DFT results

At the RPBE//rev-vdW-DF2 level, CH3C(CH)N(ads) → CH3CN(ads) + CH(ads) on Ni(111) (remark: not checked against measurements) shows an energy of reaction with all species adsorbed separately of -0.09 eV.
According to r2SCAN on r2SCAN+rVV10 geometries, the reaction Hf-O + NH3 → Hf-NH2 + H-O of one molecule with one Hf-O bond in non-crystalline HfO2 (for one representative 2.04 Å Hf–O bond, attacked Hf coordinated by 6 O, leaving O by 3 Hf, at 103° and 140° to the breaking bond) (remark: the same calculation in r2SCAN+rVV10 missed its lab check on reaction energies; a learned potential made the glass; other bonds change too; the search is unsure in glasses with a metal; the attacked bond doesn't fully break; counted from a lower form of the glass) has an energy of reaction from the separated gas molecule and glass, negative when energetically favored of 1.91 eV.
At the r2SCAN+rVV10//rev-vdW-DF2 level, cleavage of hydrogen from surface-bound Ta(C2H5)(CH3)3Cl, with Ta(C2H4)(CH3)3Cl and H both staying adsorbed, on Al3Ta(110) terminated by aluminum (remark: this method puts whole depositions too far uphill) shows an energy of reaction with all species adsorbed separately of 0.44 eV.
According to r2SCAN+rVV10//rev-vdW-DF2, the reaction TiHCpCl2* + H* → TiCpCl2* + H2* on Al-terminated γ-TiAl(110) (remark: this method puts whole depositions too far uphill; the energy of spin polarization is rev-vdW-DF2's; the slab's lower magnetic state isn't used) has an energy of reaction with all species adsorbed separately of 0.98 eV.
According to optB88-vdW//rev-vdW-DF2, surface decomposition of SiCl2I2* to SiCl2I* + I* on the Si termination of TiSi2(111) in the C54 phase (remark: not checked against measurements) has an energy of reaction with all species adsorbed separately of -1.12 eV.
At the optB88-vdW//r2SCAN+rVV10 level, the reaction Ru(PhEt)(Et-chd) → Ru(PhEt)* + Et-chd* (Ru(PhEt)(Et-chd) = (1-ethyl-1,4-cyclohexadiene)(ethylbenzene)ruthenium) at a full inhibitor layer of ethanol (bound by EtOH → C2H5O* + ½ H2; 5.7 per nm²), less one molecule per cell, on bare Ru(0001) (1.57 nm² cell) (remark: not checked against measurements; the inhibitors move aside, over an unknown barrier) shows a reaction energy before product desorption, relative to the separated reactants of 0.50 eV.
According to rev-vdW-DF2, the F-transfer step from adsorbed SiH3F to the W(110) surface, SiH3F* → SiH3* + F* (remark: not checked against measurements) has an energy of reaction with all species adsorbed separately of 0.31 eV.
At the optB88-vdW//rev-vdW-DF2 level, decomposition of adsorbed CCHCHCC to adsorbed CCHCHC and adsorbed atomic carbon on the Rh(211) surface (remark: not checked against measurements) shows an energy of reaction with all species adsorbed separately of -0.18 eV.
At the rev-vdW-DF2 level, the reaction CoCp2* → Co(cyclo[CCHCHCHCH])(Cp)* + H* on Co/Si-terminated CoSi(100) (remark: this method puts whole depositions too far uphill) shows an energy of reaction with all species adsorbed separately of -1.28 eV.
According to ωB97M-V//r2SCAN+rVV10, the reaction O-H* + Al(iBu)3 → O-Al(iBu)2* + isobutane (Al(iBu)3 = triisobutylaluminium) on OH-terminated amorphous SiO2 (4.1 OH nm⁻²) (surface cell area 1.45 nm²) (remark: not checked against measurements; one patch of a glass that a learned potential made; the reference surface relaxed to a lower form; the slab has a lower form) has a reaction energy before product desorption, relative to the separated reactants of -2.97 eV, a reaction energy between isolated reactants and isolated products of -2.64 eV, an overall reaction energy, separated reactants to separated products (annealed surface) of -2.76 eV and a reaction energy for desorption of the gaseous product of 0.34 eV.
At the rev-vdW-DF2//r2SCAN+rVV10 level, the reaction O-[C4H12NSi]* + HfCl4 → O-HfCl3* + [C4H12NSi]Cl at a full inhibitor layer of bis(dimethylamino)dimethylsilane (bound by SiMe2(NMe2)2 + H* → SiC4H12N* + C2H7N; 1.8 per nm²), less one molecule per cell, on amorphous Al2O3 with 7.2 OH per nm² (1.11 nm² cell) (remark: not checked against measurements; one patch of a glass that a learned potential made; the slab has a lower form) shows a reaction energy before product desorption, relative to the separated reactants of -0.85 eV and a reaction energy between isolated reactants and isolated products of 0.17 eV.
According to ωB97M-V//r2SCAN+rVV10, the etch step (*Si)2(*SiH)SiF + F2(g) → (*Si)(*SiH)SiF2 + *SiF (F2 breaking the Si-Si back bond) on Si(100)-(2×1) surface with every surface dimer terminated by one H per atom (1.18 nm² supercell) (remark: not checked against measurements) has a reaction energy with the separated reactants as the zero of energy of -7.40 eV.
At the rev-vdW-DF2 on r2SCAN+rVV10 geometries level, the reaction Si-Si + HF → Si-F + H-Si of one molecule with one Si-Si bond in amorphous SiC:H with a hydrogen content of 42 at.% (simulation cell Si40C44H60) (at one 2.4 Å bond selected for low transition-state energy, attacked Si coordinated by 3 C and 1 Si, leaving Si by 3 C and 1 Si, its other bonds at 96°, 101° and 118° to the breaking bond) (remark: the same calculation in r2SCAN+rVV10 missed its lab check on reaction energies; the glass is a bond-switching model) shows an energy of reaction from the separated gas molecule and glass, negative when energetically favored of -0.62 eV.
According to rev-vdW-DF2, the reaction SiH3CH2CHCH2* → SiH2CH2CHCH2* + H* on Si-terminated IrSi(011) (axes b < a < c) (remark: not checked against measurements; a pose with a barely broken bond is lower) has an energy of reaction with all species adsorbed separately of -1.59 eV.
At the r2SCAN+rVV10 level, the reaction Si-O + H2O → Si-OH + H-O of one molecule with one Si-O bond in amorphous SiOCN with 11 at.% H (Si40O40N18C10H14 model) (attack on Si bonded to 2 O and 2 C, cleaving one 1.68 Å bond to O that bridges 2 Si at 133°, site chosen for low TS energy) (remark: this method missed its lab check on reaction energies; the glass is a bond-switching model; the attacked bond doesn't fully break) shows an energy of reaction from the separated gas molecule and glass, negative when energetically favored of 0.21 eV.
According to r2SCAN+rVV10//rev-vdW-DF2, the reaction HCl* → Cl* + H* on Mo/N-terminated β-Mo2N(001) (remark: not checked against measurements) has an energy of reaction with all species adsorbed separately of -2.10 eV.